First-principles data

SnGeS3Se in No. 1, under biaxial strain of -1.5% in the (001) plane by GGA-PBEsol -> strain energy Es 0.414 meV atom⁻¹, mean in-plane normal stress in the tension-positive convention -0.144 GPa
InBAsSb in No. 25, under biaxial strain of +0.5% in the (001) plane by PET-MAD-S 1.6 (machine-learned potential) (remark: doubtful: it relaxed to a cell whose proportions differ from the given one's by over 8%) -> strain energy Es 0.321 meV atom⁻¹, mean in-plane normal stress in the tension-positive convention 0.465 GPa
CrFeO3 (chromium iron oxide) in No. 155, under biaxial strain of +0.75% in the (11-20) plane by rigid-ion Morse (force field) -> strain energy Es 1.302 meV atom⁻¹, mean in-plane normal stress in the tension-positive convention 2.862 GPa
BSb, sheet, +2.4% biaxial strain in its plane by PBE+D3(BJ) -> strain energy Es 25.97 meV atom⁻¹, avg. in-plane σ2D (tension > 0) 2.713 N/m
intermetallic RuIrCo in No. 156, +1% axial strain in the [11-20] direction by PET-OMat-S (machine-learned potential) -> strain energy Es 1.706 meV atom⁻¹, axial stress under uniaxial loading (tensile positive) 4.062 GPa
Ga2AlP3 in I-4m2, +1.5% biaxial strain in the (001) plane, other dimensions held by GFN1-xTB (tight binding) -> strain energy Es 4.677 meV atom⁻¹, mean in-plane normal stress in the tension-positive convention 2.193 GPa
barium monoferrite (BaFe2S4), -2% axial strain in the [100] direction by CHGNet 0.3.0 (machine-learned potential) -> strain energy Es 0.168 meV atom⁻¹, axial stress under uniaxial loading (tensile positive) -0.168 GPa
K2NiAs2 (potassium nickel arsenide) in No. 63, under biaxial strain of +2.4% in the (100) plane by DFT-LDA -> strain energy Es 5.319 meV atom⁻¹, mean in-plane normal stress in the tension-positive convention 1.470 GPa
ordered Cd0.5Zn0.5S in No. 156, -1.2% axial strain in the [1-100] direction by GGA-PBEsol -> strain energy Es 0.684 meV atom⁻¹, axial stress under uniaxial loading (tensile positive) -0.760 GPa
CdCl2 (cadmium chloride) in No. 166, +0.75% axial strain in the [1-100] direction by DFT-LDA -> strain energy Es 0.205 meV atom⁻¹, axial stress under uniaxial loading (tensile positive) 0.374 GPa
Bi4O4TeSe in Cmmm, -1% uniaxial strain along [010] by r²SCAN -> strain energy Es 0.747 meV atom⁻¹, axial stress under uniaxial loading (tensile positive) -1.017 GPa
2H-SiC in P63mc, -1.5% uniaxial strain along [11-20] by SevenNet-l3i5 (machine-learned potential) -> strain energy Es 2.417 meV atom⁻¹, axial stress under uniaxial loading (tensile positive) -4.906 GPa
intermetallic CaMg2Bi2 in No. 164, -1.5% axial strain in the [0001] direction by PET-MAD-S 1.6 (machine-learned potential) -> strain energy Es 1.132 meV atom⁻¹, axial stress under uniaxial loading (tensile positive) -0.803 GPa
RbKPtI6 (rubidium potassium platinum iodide) in No. 216, +0.75% axial strain in the [111] direction by GGA-PBEsol -> strain energy Es 0.121 meV atom⁻¹, axial stress under uniaxial loading (tensile positive) 0.142 GPa
Co3Ni2Si10 (cobalt nickel silicide) in No. 166, under biaxial strain of -4.5% in the (11-20) plane by GFN1-xTB (tight binding) -> strain energy Es 40.45 meV atom⁻¹, mean in-plane normal stress in the tension-positive convention -11.09 GPa
Sn3N4 (tin nitride) in No. 159, +2.4% [1-100] uniaxial strain, lateral dimensions fixed by GGA-PBEsol -> strain energy Es 5.475 meV atom⁻¹, axial stress under uniaxial loading (tensile positive) 4.303 GPa
ordered W0.5Mo0.5O3, freestanding sheet, in-plane strain: -2.4%, biaxial by PET-OMAD-S (machine-learned potential) -> strain energy Es 18.48 meV atom⁻¹, avg. in-plane σ2D (tension > 0) -7.070 N/m
MgZn5O6 (magnesium zinc oxide) in No. 115, +1.5% [100] uniaxial strain, lateral dimensions fixed by GGA-PBE -> strain energy Es 1.648 meV atom⁻¹, axial stress under uniaxial loading (tensile positive) 3.076 GPa
ordered Al0.75In0.25P in No. 215, under biaxial strain of +0.5% in the (001) plane by GFN1-xTB (tight binding) -> strain energy Es 0.310 meV atom⁻¹, mean in-plane normal stress in the tension-positive convention 0.437 GPa
GeSiO4 in P21, +1.5% uniaxial strain along [100] by MACE-MPA-0+D3(BJ) (machine-learned potential) -> strain energy Es 0.481 meV atom⁻¹, axial stress under uniaxial loading (tensile positive) 0.665 GPa
Pb6SSe3Te2 in No. 6, -1.5% axial strain in the [001] direction by GGA-PBEsol -> strain energy Es 0.931 meV atom⁻¹, axial stress under uniaxial loading (tensile positive) -0.654 GPa
Na3As-type Rb3As in P63/mmc, +2% biaxial strain in the (0001) plane, other dimensions held by MACE-MPA-0 (machine-learned potential) -> strain energy Es 3.057 meV atom⁻¹, mean in-plane normal stress in the tension-positive convention 0.533 GPa
Cu3PSe4 in No. 31, under biaxial strain of -1% in the (100) plane by r²SCAN -> strain energy Es 1.879 meV atom⁻¹, mean in-plane normal stress in the tension-positive convention -1.300 GPa
ScInAl2N4 (scandium indium aluminum nitride) in No. 10, [001], [010] shear strain component = +2.4% by PET-OMAD-S (machine-learned potential) -> strain energy Es 2.898 meV atom⁻¹, shear stress 3.848 GPa